Q: What does r2SCAN give for the (101) MnP-type PdSn surface?
A: The vacuum work function is 4.52 eV.

Task: estimate the r2SCAN result for the (115) Al<sub>7</sub>Ti<sub>3</sub> surface (#115).
Answer: vacuum work function 4.45 eV

Task: estimate the r2SCAN+rVV10 result for the (110) C<sub>4</sub>CePa<sub>3</sub> surface (#123).
Answer: vacuum work function 2.21 eV

Task: estimate the r2SCAN result for the (110) CoIr<sub>2</sub> surface (#71).
Answer: vacuum work function 5.32 eV

Q: What does r2SCAN give for the (100) surface of purple plague (AuAl2) (Fm-3m)?
A: The vacuum work function is 4.53 eV.

Task: estimate the r2SCAN result for the (102) B<sub>3</sub>Cr<sub>5</sub> surface (#140) (non-spin-polarized).
Answer: vacuum work function 4.66 eV
Experimentally, B3Cr5 (I4/mcm) has a work function of 2.74 eV (298 K).

Task: estimate the r2SCAN result for the (20-1) LaO<sub>6</sub>Ta<sub>2</sub> surface (#12).
Answer: vacuum work function 3.99 eV

Q: What does r2SCAN give for the (112) Ru<sub>2</sub>Si<sub>2</sub>Sm surface (#129)?
A: The vacuum work function is 4.22 eV.

Task: estimate the r2SCAN result for the (001) surface of CoPt2Al2 (I4/mmm).
Answer: vacuum work function 5.31 eV

Task: estimate the r2SCAN result for the (331) Fe<sub>2</sub>ScTa surface (#225).
Answer: vacuum work function 3.70 eV

Q: What does LDA give for the (101) Ge<sub>3</sub>NbSc<sub>4</sub> surface (#140)?
A: The vacuum work function is 3.72 eV.

Q: What does r2SCAN give for the (10-11) B<sub>6</sub>LuTa<sub>2</sub> surface (#166)?
A: The vacuum work function is 3.19 eV.

Task: estimate the r2SCAN result for the (001) GeMoSi surface (#129).
Answer: vacuum work function 4.51 eV

Task: estimate the r2SCAN result for the (001) CsO<sub>6</sub>V<sub>3</sub> surface (#11).
Answer: vacuum work function 1.51 eV

Q: What does r2SCAN give for the (10-14) Mo<sub>2</sub>ScTc<sub>2</sub>Ti<sub>2</sub> surface (#166)?
A: The vacuum work function is 3.90 eV.

Q: What does r2SCAN give for the (112) FeGeIrRh surface (#119)?
A: The vacuum work function is 4.80 eV.